DFT results

Calculations on a surface F atom (bonded to Hf of the adsorbate; accepting 2 H bonds from N; 0.7 Å above the adsorbate-free surface's top heavy atom) beside reacted HfCp2Me2 (split into C11H13FHf (with F from the slab, with no bond to the surface) and CH3 (on Si)) on β-Si₃N₄(0001) surface with 6.0 F and 6.0 NH per nm² (surface coverage 0.67 nm⁻²) with r2SCAN ΔSCF on r2SCAN+rVV10 geometries (remark: its lab check passed, but had no case like this; other products may be lower) yield a F 1s BE (vs. E_vac of the adsorbate-free surface, one-point calibration to experiment) of 689.79 eV.
Calculations on an F atom (bonded to Si; one of 2 alike) of intact adsorbed SiF4 on fluorinated monoclinic HfO2(001), with 7.6 bridging F per nm² (coverage 0.95 per nm²) with PBEsol ΔSCF on r2SCAN+rVV10 geometries (remark: its lab check passed, but had no case like this; one of several forms of this termination; the surface is metastable, as it has a lower form; at best metastable, as a reacted form is lower) yield a F 1s BE (vs. E_vac of the adsorbate-free surface, one-point calibration to experiment) of 692.10 eV.
With HSE06 ΔSCF on r2SCAN+rVV10 geometries, we obtain for an F atom (bonded to C; accepting an H bond from O; one of 3 alike) of intact adsorbed hexafluorobutadiene on hydroxyl-covered monoclinic ZrO₂(-111) with a bridging OH density of 4.5 × 10¹⁴ cm⁻² (surface coverage 0.75 nm⁻²) (remark: its lab check passed, but had no case like this; less sure, as electrons probably drifted into a level that the hole pulls down) a F 1s BE (vs. E_vac of the adsorbate-free surface, one-point calibration to experiment) of 691.48 eV.